First-principles data

orthorhombic RbKNa2SeS (Imm2) by LMBJ -> conduction-band effective mass 0.40 m_e
triclinic KCaI2Br (P1), +3% biaxial strain in the (001) plane by GW (G0W0@r²SCAN) -> computed E_gap 6.3 eV